Computed values

TASK gives As_Al near the Al$_{2}$O$_{3}$/In$_{0.5}$Ga$_{0.5}$As(001) heterointerface on the cation-terminated face (2.1 Å into the amorphous Al2O3 from interface 1, the upper cation-terminated (001) face of In0.5Ga0.5As against Al2O3, at a site bonded to 6 O) (remark: one site in one model; includes a wider rearrangement of the stack; not converged with the cell's size; the same calculation in HSE06 missed its lab check) an effective correlation energy U_eff at charge state +1 of -2.04 eV.
r2SCAN+rVV10 predicts that the band of the bend of CH bonded to two C and Hf (mixed with the C-C stretch of CH bonded to two C and Hf; the 4th highest in wavenumber of 6 such; 2 modes per cell) at the reacting site before the step O-H* + (O)2Hf(C5H5)(NMe2)* → (O)3Hf(C5H5)* + HNMe2 (earlier: HfCp(NMe2)3 binds at O-H and loses NMe2 as HNMe2, then the grafted group loses NMe2 as HNMe2 to another O-H) on amorphous SiO$_{2}$ surface model (OH coverage = 4.1 nm⁻²) (A$_{cell}$ = 1.5 nm²) (remark: not checked against measurements; one small patch, and a learned potential made the glass) has an I$_{IR}$ per cell (E ⊥ surface) of 52 km/mol.
DD-PBE0 on HSE06 geometries gives Al-site Sc neighboring Al-site Be in AlN (aluminium nitride) (charge +1, spin 1, about C1 symmetry, nucleus: N with 3 Al at 1.89 Å, with the most spin) an isotropic ¹⁴N hfcc of 10.5 MHz, a ¹⁴N dipolar HFCC A$_{dip}$ (A∥ = A$_{iso}$ + 2A_dip) of 17.6 MHz, an e²Qq/h (¹⁴N) of 5.77 MHz and a spin density integrated over the atom's Voronoi cell of 0.763 electrons.
r2SCAN+rVV10 gives the reaction Zr-O + NH3 → Zr-NH2 + H-O of one molecule with one Zr-O bond in amorphous ZrSiO4 (at one 1.98 Å bond picked for a low transition state, with the attacked Zr bonded to 6 O, and the leaving O to 2 Zr at an angle of 103° to the bond) (remark: this method missed its lab check on reaction energies; a learned potential made the glass; other bonds change too; the search is unsure in glasses with a metal; the attacked bond doesn't fully break) a free energy change of the reaction at 25 °C with every gaseous species at 1 bar of 0.03 eV, a free energy change of the reaction at 400 °C with every gaseous species at 1 bar of 0.59 eV and a free energy change of the reaction at 900 °C with every gaseous species at 1 bar of 1.27 eV.
PBE0-D3(BJ) on r2SCAN+rVV10 geometries predicts that the reaction Ge-Se + NH3 → Ge-NH2 + H-Se of one molecule with one Ge-Se bond in amorphous GeSe2 (at one 2.4 Å bond picked for a low product, with the attacked Ge bonded to 4 Se, and the leaving Se to 1 Se and 1 Ge at an angle of 108° to the bond) (remark: barely checked against measurements; a learned potential made the glass; probably about 0.2 eV too low, to judge by coupled cluster on molecules; the highest of 2 saddles; a higher saddle may lie on the way) has an energy of the activated complex relative to the free gas and the bare glass of 0.65 eV and a transition-state energy above the molecule's lowest state beside the bond of 0.21 eV.
rev-vdW-DF2 gives the reaction Sc(cyclo[CCHCHCHCH])(Me-amd)(Cp)* → Sc(Me-amd)(Cp)* + cyclo[CCHCHCHCH]* on Sc/Si-terminated ScSi(010) (axes c < a < b) (Me-amd: N,N'-dimethylacetamidinate) (remark: this method puts whole depositions too far uphill; an adsorbate's ring lies on the surface, and has nearly left its metal) a reaction energy with each species adsorbed separately of -0.04 eV.
r²SCAN gives Se-doped layered hexagonal ZnO, held flat, with Se on 2.08% of anion sites (Zn$_{48}$O$_{47}$Se supercell, zero stress) (remark: not checked against measurements) a unit-cell dimension a of 3.430 Å and a c of 4.525 Å.
r2SCAN+rVV10//rev-vdW-DF2 gives NbCl5 adsorbed on Si-terminated NbSi2(10-12) precovered with 6.5 CH3 per nm² (1.53 nm² cell) (remark: the same calculation in rev-vdW-DF2 missed its lab check on clean surfaces; the surface itself rearranges; includes a transfer of charge that depends on the cell, and is probably overstated; may include a further rebuilding of the surface) an adsorption energy, with more negative values meaning stronger binding of -1.10 eV.
PBEsol predicts that Zn at an interstitial site in InAs (indium monoarsenide) (charge state +2) has a Zn–As distance to the 4 nearest As neighbors of 2.61 Å and a Zn–In distance to the 6 nearest In neighbors of 3.18 Å.
ωB97M-V/C-PCM//B3LYP-D4 gives Ti–N bond cleavage in TiF$_{3}$-NHTi(OH)$_{3}$ (a cluster model of an oxidized titanium nitride surface) by H$_{3}$PO$_{4}$ in aqueous solution (3 additional explicit waters, etchant concentration 1 mol/L, via initial coordination of the entering group to the metal) (remark: this method missed its lab check; the change with temperature is unreliable; rough, as its top isn't a saddle; the metal has fewer neighbors than in many solids, so may react far more easily than its film; the metal may hold too few waters; ωB97M-V's barriers on metals are below measured ones; forms with a further bridge, which can be much lower, were left out) a log10(k$_{Eyring}$/s⁻¹) per bond at 80 °C with 1 mol/L etchant of 8.4 and a log10(k$_{Eyring}$/s⁻¹) per bond at 160 °C with 1 mol/L etchant of 9.5.
HISS gives interstitial oxygen close to the interface of o-Hf$_{0.5}$Zr$_{0.5}$O$_{2}$(100) with amorphous Al$_{2}$O$_{3}$ (4.1 Å from interface 1 in a-Al$_{2}$O$_{3}$, bonded to 3 Al for q = 0 and to 3 Al for q = -2) (remark: one site in one model; shallow levels aren't counted; the defect moves or rebonds away from this site) a stable charge state with the Fermi level at the VBM of orthorhombic Hf$_{0.5}$Zr$_{0.5}$O$_{2}$ of 0.00 e and a q$_{stable}$ at E$_{F}$ = E$_{CBM}$ of orthorhombic Hf$_{0.5}$Zr$_{0.5}$O$_{2}$ of -2 e.
rev-vdW-DF2 predicts that CH$_{3}$OH* on dmpd-precovered Ru(10$\bar{1}$5) (1.2 dmpd/nm²) (1.69 nm² cell, dmpd: 2,4-dimethylpentadienyl) (remark: this method missed its lab check on clean surfaces; the clean surface's cell may differ in width) has a ΔE$_{ads}$ relative to the clean surface (positive = weaker adsorption) of 0.07 eV.
binary-encounter-Bethe (BEB) theory on G0W0 levels//ωB97X-D3(BJ) gives gaseous W(NtBu)2(NMe2) (name: bis(tert-butylimido)(dimethylamido)tungsten) (remark: not checked against measurements) an electron-impact ionisation rate coefficient for Maxwellian electrons at kT = 2 eV of 1.7e-15 m³/s, an electron-impact ionisation rate coefficient for Maxwellian electrons at kT = 3 eV of 1.1e-14 m³/s, an electron-impact ionisation rate coefficient for Maxwellian electrons at kT = 5 eV of 6.5e-14 m³/s and an electron-impact ionisation rate coefficient for Maxwellian electrons at kT = 10 eV of 3.2e-13 m³/s.
DD-RSH-CAM gives Ce-site Gd in fluorite ceric oxide a distance between Gd and its nearest neighbor O in the +3 charge state of 2.21 Å, an off-centre displacement of the Gd atom at charge +3 of 0.41 Å, a distance between Gd and its nearest neighbor O in the +2 charge state of 2.23 Å, an off-centre displacement of the Gd atom at charge +2 of 0.37 Å, a distance between Gd and its nearest neighbor O in the -1 charge state of 2.42 Å and an off-centre displacement of the Gd atom at charge -1 of 0.00 Å.
r²SCAN gives V_Si near the interface of HfO$_{2}$ over SiO$_{2}$ on Si$_{0.75}$Ge$_{0.25}$(001) biaxially strained to Si (Si$_{0.75}$Ge$_{0.25}$ side of interface 4, 1.6 Å in, lower Si$_{0.75}$Ge$_{0.25}$ (001) face against SiO$_{2}$, 4 Si first neighbours) (remark: one site in one model; one charge is only metastable; includes a wider rearrangement of the stack; the same calculation in HSE06 missed its lab check) a -1/-2 CTL relative to the Si$_{0.75}$Ge$_{0.25}$ VBM of 0.70 eV.
HSE06 gives an In atom (bonded to 5 O at 2.04 to 2.35 Å; 2.5 Å from the defect's centre; 4.5 Å into the amorphous InGaZnO4 from the interface) at C on O's site with added H (charge +5; 5.2 Å into the amorphous InGaZnO4 from the interface) in a stack of amorphous SiO2 on amorphous InGaZnO4 (remark: one small model of the interface; includes a wider rearrangement of the stack; an unsure alignment; atoms move off their sites) a ground-state intrinsic atomic orbital charge q$_{IAO}$ of In of 1.22 e.
ωB97X-D3(BJ) gives the transition state for the gas-phase protolysis reaction WCl$_{5}$ + CH$_{3}$CH$_{2}$OH → W(CH$_{3}$CH$_{2}$O)Cl$_{4}$ + HCl (doublet PES) a length of the forming H–Cl bond of 1.45 Å and a MBO of the forming H–Cl bond of 0.65.
r²SCAN predicts that Cl migration by the vacancy mechanism in wurtzite BeO (P63mc) (path: the lowest for long-range travel within one plane, on O's site, paired with a vacancy of O, charge +3) (remark: the pair may not be bound; a rival form or path lies close; not checked against measurements) has a minimum eigenvalue of ΔP$_{ij}$ = P$_{ij}$(saddle) − ⟨P$_{ij}$(ground state)⟩, averaged over orientations, P being the elastic dipole tensor (positive for expansion) of -1.4 eV, an intermediate principal component of the activation elastic dipole, saddle point minus orientation-averaged ground state (positive if it expands the crystal) of 0.4 eV and a largest eigenvalue of ΔP$_{ij}$ = P$_{ij}$(saddle) − ⟨P$_{ij}$(ground state)⟩ averaged over orientations (positive for lattice expansion) of 12.1 eV.
HSE06 predicts that Sn on Ga's site next to Zn on Ga's site in β-Ga2O3 (C2/m) (charge +1, spin 1/2, on the Ga site with 4 O at a mean 1.84 Å and the Ga site with 6 O at a mean 2.00 Å, about Cs symmetry, nucleus: O with 2 Ga at 1.80 to 1.88 Å and 1 Zn at 1.87 Å, 2.99 Å from the atom with the most spin, mean of 2 alike) has a ¹⁷O principal hyperfine coupling constant (smallest in magnitude) of 1.37 MHz, a ¹⁷O A-tensor eigenvalue of intermediate magnitude of 1.46 MHz, a principal component of A(¹⁷O) with the largest absolute value of -9.67 MHz and an A$_{iso}$^core(¹⁷O) of 2.86 MHz.
LAK on r2SCAN geometries gives an O atom (bonded to 1 In, 1 Ga and 2 Zn; 3.32 Å from the defect) at an O vacancy holding one H (charge +1; as H on metal; the missing O was bonded to 2 Ga and 1 Zn; nearest metals Ga at 1.8 Å, Ga at 1.9 Å, Zn at 2.2 Å, Ga at 2.9 Å and Zn at 3.4 Å) in amorphous oxide with a metal composition of In:Ga:Zn = 1:3:2 (remark: such values missed their lab check; a learned potential made the glass) a C_Q(¹⁷O) of 3.37 MHz.
r²SCAN predicts that vacancy-mediated migration of In in NbN (niobium(III) nitride) (P$\bar{6}$m2) (substituting for N, as a complex with a vacant N site) (remark: this method missed its lab check) has an E$_{a}$ for diffusion at constant c$_{v}$ of 2.69 eV.
r²SCAN predicts that a vacant Ga site in GaSb (gallium(III) antimonide) (charge state -3) (remark: such values missed their lab check, which had only other elements; one k-point can split like atoms by about 0.3 eV) has an initial-state Sb 3d BE shift vs. the perfect crystal (avg. of 4 atoms, 2.3 Å from defect center) of -1.05 eV and an initial-state Ga 2p BE shift vs. the perfect crystal (avg. of 12 atoms, 4.2 Å from defect center) of -0.65 eV.
optB86b-vdW on r2SCAN geometries predicts that Rh migration by the vacancy mechanism in CoSi2 (Fm-3m) (starting from Rh on Si's site and a vacancy of Si, whose lowest pair has Rh moved to Co's site) (remark: not checked against measurements; an upper bound; a lower path may be missing; activation energies built on it missed their lab check) has an E$_{m}$ (3D) of 1.96 eV and a highest transition-state energy among the impurity hops, referenced to the ground-state impurity–vacancy complex of 1.54 eV.
HSE06 gives Sr on Al's site in YAG (Y3Al5O12) (Ia-3d) (on the 16a site with 6 O neighbours at a mean 1.92 Å, with the pure elements as reservoirs) (remark: not checked against measurements) a formation energy with the Fermi level at midgap of 3.90 eV, an equilibrium charge state for a mid-gap Fermi level of -1 e, a defect formation energy at the valence band maximum (q = +1) of 5.28 eV and a defect formation energy at the valence band maximum (q = -1) of 7.05 eV.